r²SCAN+rVV10 run on AuC3NH5Cl [P21/m] finished: electrons per atom (filled shells, C 2p) = 2.9, band centre from the valence band top (filled shells, C 2p) = -5.09 eV, electrons per atom (filled shells, Cl 3p) = 5.6, band centre from the valence band top (filled shells, Cl 3p) = -1.91 eV
r²SCAN+rVV10 run on C14H13ClN2PdS [P-1] finished: electrons per atom (filled shells, N 2p) = 3.2, band centre from the valence band top (filled shells, N 2p) = -5.22 eV, electrons per atom (filled shells, H 1s) = 0.7, band centre from the valence band top (filled shells, H 1s) = -5.73 eV, electrons per atom (filled shells, Pd 4d) = 8.8, band centre from the valence band top (filled shells, Pd 4d) = -1.90 eV
DFT-r2SCAN run on Ca6Rh2Pt [Immm] finished: electrons per atom (filled shells, Rh 4d) = 9.0, band centre from the Fermi level (filled shells, Rh 4d) = -1.87 eV, electrons per atom (filled shells, Pt 5d) = 9.5, band centre from the Fermi level (filled shells, Pt 5d) = -2.65 eV
DFT-r2SCAN run on GeV7 [I4/mmm] finished: electrons per atom (filled shells, V 3d) = 4.0, band centre from the Fermi level (filled shells, V 3d) = -1.48 eV, electrons per atom (filled shells, Ge 4s) = 1.4, band centre from the Fermi level (filled shells, Ge 4s) = -9.58 eV, electrons per atom (filled shells, Ge 4p) = 3.3, band centre from the Fermi level (filled shells, Ge 4p) = -3.66 eV
r²SCAN+rVV10 run on Ba3Ge4P6 [P21/m] finished: electrons per atom (filled shells, Ba 5p) = 6.0, band centre from the valence band top (filled shells, Ba 5p) = -13.39 eV, electrons per atom (filled shells, Ge 4s) = 1.3, band centre from the valence band top (filled shells, Ge 4s) = -9.45 eV, electrons per atom (filled shells, Ge 4p) = 2.5, electrons per atom (filled shells, P 3p) = 4.1
DFT-r2SCAN run on Ca2Rh2Zn15 [R-3m] finished: electrons per atom (filled shells, Rh 4d) = 8.8, band centre from the Fermi level (filled shells, Rh 4d) = -2.08 eV, electrons per atom (filled shells, Zn 3d) = 10, band centre from the Fermi level (filled shells, Zn 3d) = -7.62 eV
DFT-r2SCAN run on MgTi2Zr3 [P4/mmm] finished: electrons per atom (filled shells, Zr 4d) = 3.3, band centre from the Fermi level (filled shells, Zr 4d) = -1.38 eV, electrons per atom (filled shells, Ti 3d) = 2.8, band centre from the Fermi level (filled shells, Ti 3d) = -1.24 eV
r²SCAN+rVV10 run on Y2SnTe [R-3m] finished: electrons per atom (filled shells, Y 4d) = 2.0, band centre from the Fermi level (filled shells, Y 4d) = -2.37 eV, electrons per atom (filled shells, Sn 5s) = 1.4, band centre from the Fermi level (filled shells, Sn 5s) = -7.04 eV, electrons per atom (filled shells, Sn 5p) = 3.3, band centre from the Fermi level (filled shells, Sn 5p) = -1.41 eV